First-principles data

t-HfO2:Al (P42/nmc) with 6.25% Al on the cation sublattice and 1.56% charge-compensating V_O on the O sublattice, epitaxially strained to the (111) plane of the polar phase at -1% biaxial strain, in its own lowest-energy orientation, single Hf30Al2O63 SQS | HSE06 on r²SCAN+rVV10 geometries (remark: not checked against measurements; the tetragonal cell is distorted, and is tetragonal only on average) | computed Eg (counting any defect levels): 5.9 eV
Q³ α-cristobalite SiO2(101) surface (4.9 SiOH nm⁻²), band of the Si-O stretch of OH bonded to In and Si (mixed with the motion of the slab's own bonds; one mode per cell) at the reacting site after the step O-H* + InMe3 → O-InMe2* + CH4, simulation cell of 1.6 nm² | r²SCAN+rVV10 (remark: not checked against measurements; the product may have lower forms) | IR intensity per cell from the dynamic dipole normal to the surface: 59 km/mol
NH2/H-terminated Si(100)-(2×1) (one of each per dimer, all NH2 on the same side of the dimer row), Cl atom (no bond to the surface; accepting 2 H bonds from N) of reacted Cl2 (split into Cl (on Si) and Cl (with no bond to the surface)), adsorbate coverage of 0.85 per nm² | HSE06 ΔSCF on r²SCAN+rVV10 geometries (remark: other products may be lower) | Cl 2p3/2 XPS peak position on a binding-energy scale zeroed at the adsorbate-free surface's vacuum level and calibrated with one measured line: 200.88 eV
gaseous 1-dimethylamino-2-methyl-2-propanol (Hdmamp), C atom (bonded to 3 H and C; one of 2 alike), isolated molecule | PBEsol ΔSCF on r²SCAN+rVV10 geometries | EB(C 1s) (E_vac = 0, calibrated to one experimental line): 290.34 eV | ΔBE(C 1s) vs. gas-phase CH4 (reference C bonded to 4 H): -0.50 eV
ZnF_ads → Zn_ads + F_ads on the (110) surface of tungsten | RPBE//rev-vdW-DF2 | forward activation barrier from the adsorbed reactant: 0.02 eV
amorphous HfO2 with 6.7×10¹⁴ OH/cm², reaction O-H* + HfCp2Me2 → O-Hf(C5H5)2Me* + CH4 (HfCp2Me2 = bis(cyclopentadienyl)dimethylhafnium) at a full inhibitor layer of aniline (bound by aniline + OH* → C6H6N* + H2O; 4.2 per nm²), 1.19 nm² slab cell, gas phase at 10 Pa | transition-state theory on rev-vdW-DF2//r²SCAN+rVV10 (remark: not checked against measurements; from a constrained structure, not a true saddle; one patch of a glass that a learned potential made; with estimated vibrations) | log10 of the surface reaction rate constant relative to the adsorbed state, k in s⁻¹, T = 250 °C: -46.5
breakdown of Rh(CH3)F5 already adsorbed on Al/Rh-terminated RhAl(110) into RhF5* and CH3* | optB88-vdW//rev-vdW-DF2 (remark: the same calculation in rev-vdW-DF2 missed its lab check; the barrier may be far too high, as the path may not begin at the reactant's lowest pose; only an estimate, as no saddle converged) | forward activation barrier from the adsorbed reactant: 0.54 eV
clean Mo(110) vs. a-Si3N4 bearing 4.3 NH2/nm² and 4.3 NH/nm², initial uptake of bis(ethylbenzene)molybdenum after the inhibitor butanal (100 Pa; a layer with a one-molecule gap in each cell wherever it stays), 10 Pa precursor partial pressure | transition-state theory on r²SCAN+rVV10 (no better than guessing on published processes) (remark: this method missed its lab check on sticking probabilities; first steps on ideal surfaces, not a film's selectivity; one patch of a glass that a learned potential made; the slab has a lower form; this approach missed its lab check on selectivity; uptake on Mo(110) may be too high; uptake on Si3N4 is rough) | orders of magnitude by which uptake on Mo(110) is faster than on Si3N4 at 150 °C: 0.2 | orders of magnitude by which uptake on Mo(110) is faster than on Si3N4 at 250 °C: 0.3 | orders of magnitude by which uptake on Mo(110) is faster than on Si3N4 at 350 °C: 0.4
gas-phase reaction MoCl4(NMe2) → MoCl4 + NMe2 | a collision-limit estimate on r²SCAN-D4//PBE0-D3(BJ) (remark: not checked against measurements) | common logarithm of an upper bound on the high-pressure-limit rate constant in s⁻¹ at 200 °C: -0.6 | common logarithm of an upper bound on the high-pressure-limit rate constant in s⁻¹ at 300 °C: 2.7 | common logarithm of an upper bound on the high-pressure-limit rate constant in s⁻¹ at 400 °C: 5.0
the aqueous oxidation of the Ge-Si bond of GeF3-SiH3 (a cluster model of SiGe) by peracetic acid, 3 further explicit waters, etchant at 1 mol/L, multistep oxidation | LC-ωPBE-D3(BJ)/SMD//B3LYP-D4 (remark: this method missed its lab check; ωB97M-V's barriers for Ge and SiGe are far above those from measured etch rates) | Gibbs free energy of activation ΔG‡ at 25 °C for the greatest climb from the reactants or any previously reached minimum: 87.4 kJ/mol | log₁₀(k_TST/s⁻¹) per bond (25 °C, [etchant] = 1 M): -2.5
(-111) facet of monoclinic ZrO2 hydroxylated to 4.5 bridging OH sites per nm², band of the O-H stretch of OH bonded to two Zr (the higher in wavenumber of 2 such; one mode per cell) at the reacting site after the step O-H* + HfCl4 → O-HfCl3* + HCl, simulation cell of 1.3 nm² | GGA-PBEsol (remark: not checked against measurements; the product may have lower forms; rough, from few k-points) | sum of the two in-plane components of the infrared intensity per cell: 67 km/mol
gaseous Ge2H4, name: digermene | B2GP-PLYP-D3(BJ)//ωB97X-D3(BJ) | vertical IP: 8.11 eV